Computed values

Formula  Symmetry  Case  Theory  Remark  Result
m-zirconium oxide  -  Fe_{Zr} center, charge-state-specific ground-state geometry  DD-r²SCAN  the spin is unsure; not checked against measurements  (0/−) thermodynamic transition level above the valence band edge 1.00 eV; dε(0/-1)/dP, referenced to the VBM 8 meV/GPa; pressure dependence of the (0/-1) level depth below E_C, d(E_C − E_T)/dP -6 meV/GPa
gaseous SOCl2  -  -  PBE0-D3(BJ)  -  dipole moment μ 1.38 D; HOMO eigenvalue -8.88 eV; computed E_gap (HOMO-LUMO) 6.27 eV; ZPVE 18.6 kJ mol⁻¹; standard molar entropy S°_m(298 K) 307 J/(mol K); harmonic wavenumber of the strongest infrared band 470 cm^-1
Ni3Sn  #194  -  RPBE + Boltzmann transport  the same calculation in r2SCAN missed its lab check  phonon-limited electrical resistivity along a at 373 K 25.1 μΩ cm; electron-phonon resistivity at 373 K along [001] 9.61 μΩ cm; average electrical resistivity over crystal directions at 373 K, phonon scattering only 16.3 μΩ cm
reaction Ru(dmbd)(CO)3* → Ru(dmbd)(CO)2* + CO* on Ru(10-15)  -  dmbd: 2,3-dimethylbutadiene  r²SCAN+rVV10//rev-vdW-DF2  the same calculation in rev-vdW-DF2 missed its lab check; it probably has a faster way to split  activation energy (E_a) relative to the adsorbed reactant state 0.44 eV; E_TS relative to the gas-phase reactant -4.32 eV
ZrCl4 adsorbed on a bare MgO(100) slab  -  adsorbed without dissociation, 0.71/nm²  r²SCAN+rVV10  a bond of the surface opens  surface distortion energy 1.49 eV; adsorbate deformation energy 2.32 eV; interaction energy between the distorted adsorbate and distorted surface -6.23 eV; nonlocal dispersion contribution to the adsorption energy -0.48 eV; zero-point energy change upon adsorption (ΔZPE) 0.03 eV; highest-frequency harmonic mode of the adsorbate 669 cm^-1
mixed-dimer (2×4) reconstruction of otherwise bare InP(001)  -  reaction AsH3(g) + Cl* → AsH2* + HCl(g) (exchange with a surface group; the molecule's H atom bonds to the surface group's Cl atom, and the rest of the molecule stays on the surface) at a surface In atom, neighbouring P site occupied by H, cell area 2.77 nm²  ωB97M-V//r²SCAN+rVV10  not checked against measurements; the barrier may be largely the molecule's release from another site  energy barrier measured from the adsorbed state 0.97 eV; ΔE_TS with reactants at infinite separation as reference 0.45 eV; reverse activation barrier measured from the adsorbed final state 0.09 eV; energetic span of the reaction path, desorption included (largest rise from any state to a later one) 1.15 eV
Ni(111) surface carrying 1.6 adsorbed chlorine atoms per nm², with no termination before adsorption  -  reaction HCl(g) → Cl(surface) + 1/2 H2(g), 0.62 nm² surface cell  RPBE//r²SCAN+rVV10  r2SCAN+rVV10 missed its lab check  mean reaction energy between zero coverage and this coverage -0.79 eV
second transition state for cleavage of the Si–O bond in the SiO2 cluster model Si(OH)3-OSi(OH)F2 by HF2⁻ in water  -  3 further explicit waters, etchant at 1 mol/L, associative path; at this point: Si-O breaks and H transfer  B3LYP-D4/C-PCM  -  Si(central)–O(leaving) bond length 2.295 Å; magnitude of the imaginary wavenumber 148 cm^-1
bond-breaking step that turns adsorbed Al(C2H5)2I into adsorbed Al(C2H5)2 plus iodine adatom on Al/Sc-terminated Al3Sc(111)  -  -  optB88-vdW//rev-vdW-DF2  the same calculation in rev-vdW-DF2 missed its lab check; no saddle, as the path falls straight to the products  highest energy on the proposed pathway, relative to the vapour-phase reactant -1.98 eV
Cu(100) surface carrying 11.8 adsorbed iodine atoms per nm², with no termination before adsorption  -  reaction HI(g) → I(surface) + 1/2 H2(g), 1.01 nm² surface cell  RPBE//r²SCAN+rVV10  r2SCAN+rVV10 missed its lab check; a rebuilt layer, which a real surface needn't reach  mean reaction energy between zero coverage and this coverage -0.51 eV
perovskite-type SrTiO3 with 2 Er on the Ti sublattice and 1 vacancy on the O sublattice per 4 formula units  -  0 K clamped monodomain response, lowest-energy atomic arrangement found, zero-stress geometry in Pm, axes a_pc ≤ b_pc ≤ c_pc  GGA-PBEsol  the same calculation in r2SCAN+rVV10 missed its lab check; omits the quantum motion that keeps real SrTiO3 non-polar  differential permittivity along a averaged over fields from −1 to +1 MV/cm 26.0; a-axis polarisation induced by a field of 1 MV/cm 2.21 μC/cm²; dielectric energy density under a field of 1 MV/cm applied along a 1.11 J/cm³
Ti(C6H6)/C54-TiSi2(111) (Si-terminated, Si precoverage 17.6 nm⁻²)  -  surface cell area 1.82 nm²  rev-vdW-DF2  this method missed its lab check on clean surfaces; the surface itself rearranges; the layer rearranges into a lower form than its reference; an adsorbed state may be short-lived; the layer is metastable  formation energy referenced to solid Ti and gas-phase CH4 and H2 4.27 eV